Simulation summary

Crystal	Symmetry	Case	Theory	Remark	Result
Ga1 Ni1 Pt1 Sc1	P63mc	-	optPBE-vdW	doubtful: it includes the strain energy of another functional's geometry	formation energy -0.81 eV atom⁻¹
B1 C1 Pd1 Y1	P4/nmm	(100) surface plane, slab thickness = 9.3 Å	r2SCAN meta-GGA	-	nearest-neighbor distance averaged over all atoms 1.886 Å; vertical distance between the film's topmost and bottommost nuclei 7.654 Å; minimum interatomic distance 1.427 Å
Pd8Ni3Pt	P1	-	EAM (force field)	-	B0 174 GPa
Bi3 Ga3 Y10	P-62m	-	r2SCAN meta-GGA	-	DOS within ~0.4 eV of EF 0.633 states/eV per atom
Nb1 O5 Ta1	P21/m	(010) surface plane, slab thickness = 9.6 Å	HSE06@PBE	-	calculated minimum direct band gap 4.109 eV
Al2 As3 Ga5 P4	R3m	Si-on-Al substitution (next to 1 As and 3 P), substitution level 1/6	DFT (PBEsol)	-	calculated largest spacing between adjacent energy levels near the Fermi level 0.858 eV; calculated energy gap between occupied and unoccupied states 0.000 eV
Ag1 Ba1 Ga1 Mg1	R3m	neutral Ba self-interstitial, 32 atoms per supercell	r2SCAN meta-GGA	doubtful	DOS within ~0.4 eV of EF 0.583 states/eV per atom
Bi1 Co2 F9	P321	-	r2SCAN meta-GGA	not the ground state; doubtful: the cell's symmetry or starting geometry may have kept it from a lower structure	length of lattice vector a 5.067 Å; lattice parameter c 7.292 Å